When LaOs2Hg2C (P4/mmm) is calculated with DFT (PBEsol), the density of states within about 0.2 eV of the Fermi level is 0.677 states/eV per atom. When BaRh3Sn2 (P6/mmm) (-1% biaxial strain in the (11-20) plane) is calculated with DFT (LDA), the density of states within about 0.2 eV of the Fermi level is 0.359 states/eV per atom. When Nb3ZnIn2 (P4/mmm) is calculated with TM, the density of states within about 0.2 eV of the Fermi level is 0.440 states/eV per atom. When V3FeAl2C2 (P3m1) is calculated with DFT (r2SCAN) (remark: doubtful: the run may have ended in a false, metastable or unconverged electronic or spin state), the density of states within about 0.2 eV of the Fermi level is 0.987 states/eV per atom and the largest spin moment on one atom is 0.021 μB. We ran hybrid DFT (HSE06) on Co3Fe (Pmmn) and found that its density of states within about 0.2 eV of the Fermi level is 0.312 states/eV per atom, its spin polarisation near the Fermi level is -26.01 % and its largest spin moment on one atom is 3.158 μB. When CsCl-type PdAl (uniaxially strained by +1% along [111], zero transverse strain) is calculated with rev-vdW-DF2, the density of states within about 0.2 eV of the Fermi level is 0.319 states/eV per atom, the mean Fermi velocity is 10.47 10⁵ m/s, the energy relative to the unstrained cell is 1.158 meV/atom and the uniaxial stress, positive in tension is 2.637 GPa. When VFe8 (I4/mmm) is calculated with DFT (r2SCAN) (remark: doubtful), the density of states within about 0.2 eV of the Fermi level is 0.474 states/eV per atom, the spin polarisation near the Fermi level is -24.88 % and the largest spin moment on one atom is 2.479 μB. We ran rVV10 on TiVSTe3 (P3m1) and found that its density of states within about 0.2 eV of the Fermi level is 0.655 states/eV per atom, its spin polarisation near the Fermi level is 50.61 % and its largest spin moment on one atom is 1.322 μB. When ZrPt2In5 (I4/mmm) is calculated with rMS-RPBEl, the density of states within about 0.2 eV of the Fermi level is 0.276 states/eV per atom. When C1 Ta2 Zn2 (No. 166) (with the lattice vectors of Ta₂Au₂C) is calculated with BEEF-vdW, the density of states within about 0.2 eV of the Fermi level is 0.474 states/eV per atom. We ran HSEsol on Rh2Pt2Cu3 (C2/m) (on the lattice of Co2Pt2Cu3) and found that its density of states within about 0.2 eV of the Fermi level is 0.612 states/eV per atom. We ran DFT (r2SCAN) on Ge1 La1 Ru2 Si1 (No. 107) (+0.75% biaxial strain parallel to (001)) and found that its density of states within about 0.2 eV of the Fermi level is 0.409 states/eV per atom, its energy relative to the unstrained cell is 1.836 meV/atom and its mean in-plane stress, positive in tension is 2.174 GPa.